Calculations on a Zn atom (bonded to 4 O; 3.89 Å from the defect) at an O vacancy holding two H (charge 0; as two H on metals; the missing O was bonded to 2 In and 1 Zn; nearest metals Zn at 1.9 Å, In at 2.0 Å, In at 2.1 Å, In at 3.1 Å and In at 3.4 Å) in amorphous indium-zinc oxide (1:1 In:Zn) with HSE06 on r2SCAN geometries (remark: such values missed their lab check; a learned potential made the glass; includes a lasting rearrangement of the glass) yield a nuclear quadrupole coupling constant C_Q of ⁶⁷Zn of 23.5 MHz.
Calculations on a Zn atom (bonded to 3 O at 1.85 to 1.91 Å) in amorphous InGaZnO$_4$ with a low mass density of 5.24 g cm⁻³ (defect-free, melt-quenched sample 3) with HSE06 on r2SCAN geometries (remark: such values missed their lab check; a learned potential made the glass) yield a nuclear quadrupole coupling constant C_Q of ⁶⁷Zn of 54.4 MHz.
Calculations on a Zn atom (bonded to 4 O; to 5 O without the defect; 2.61 Å from the defect) at interstitial H (charge +1; as a hydroxyl; nearest metals Ga at 2.4 Å, Ga at 2.6 Å, Zn at 2.6 Å, Zn at 2.6 Å and Zn at 2.6 Å) in amorphous gallium-zinc oxide (1:1 Ga:Zn) with HSE06 on r2SCAN geometries (remark: such values missed their lab check; a learned potential made the glass; includes a lasting rearrangement of the glass) yield a nuclear quadrupole coupling constant C_Q of ⁶⁷Zn of 32.7 MHz.
With HSE06 on r2SCAN geometries, we obtain for a Zn atom (bonded to 4 O; 3.86 Å from the defect) at an O vacancy (charge 0; the missing O was bonded to 1 In and 2 Ga; nearest metals Ga at 1.5 Å, Ga at 1.6 Å, In at 2.3 Å, Zn at 3.1 Å and Ga at 3.4 Å) in amorphous 1:1:2 indium-gallium-zinc oxide (remark: such values missed their lab check; a learned potential made the glass) a nuclear quadrupole coupling constant C_Q of ⁶⁷Zn of -23.0 MHz.
With r2SCAN with semicore states, we obtain for a Zn atom (bonded to 4 O at 1.89 to 2.14 Å) in amorphous indium-zinc oxide (1:3 In:Zn) (defect-free, melt-quenched sample 1) (remark: such values missed their lab check; a learned potential made the glass) a nuclear quadrupole coupling constant C_Q of ⁶⁷Zn of -24.3 MHz.
Calculations on a Zn atom (bonded to 3 O and 1 H; to 4 O without the defect; 2.18 Å from the defect) at an O vacancy holding one H (charge +1; as H on metal; the missing O was bonded to 3 In and 1 Zn; nearest metals In at 2.0 Å, In at 2.2 Å, Zn at 2.3 Å, In at 2.4 Å and Zn at 3.2 Å) in amorphous In-Ga-Zn oxide (In:Ga:Zn = 4:1:1) with HSE06 on r2SCAN geometries (remark: such values missed their lab check; a learned potential made the glass) yield a nuclear quadrupole coupling constant C_Q of ⁶⁷Zn of 38.2 MHz.
Calculations on a Zn atom (neighbours O at 2.00, 2.03 and 2.03 Å; H at 1.60 Å; nearest metal Zn at 2.79 Å; 1.6 Å from the defect) at interstitial H (charge -1; as H on metal; nearest metals Zn at 1.6 Å, Zn at 1.8 Å, Zn at 2.8 Å, Zn at 3.2 Å and Ga at 3.3 Å) in amorphous gallium-zinc oxide (1:2 Ga:Zn) with LAK on r2SCAN geometries (remark: such values missed their lab check; a learned potential made the glass; usually not the lowest form at this charge; includes a lasting rearrangement of the glass) yield a nuclear quadrupole coupling constant C_Q of ⁶⁷Zn of 26.2 MHz and a quadrupole asymmetry parameter η of 0.68.
Calculations on a Zn atom (bonded to 4 O; 3.50 Å from the defect) at interstitial H (charge -1; as H on metal; nearest metals In at 1.9 Å, In at 2.0 Å, Zn at 3.1 Å, Zn at 3.3 Å and Zn at 3.5 Å) in amorphous In-Ga-Zn oxide (In:Ga:Zn = 2:1:2) with HSE06 on r2SCAN geometries (remark: such values missed their lab check; a learned potential made the glass; usually not the lowest form at this charge; includes a lasting rearrangement of the glass) yield a nuclear quadrupole coupling constant C_Q of ⁶⁷Zn of -23.9 MHz.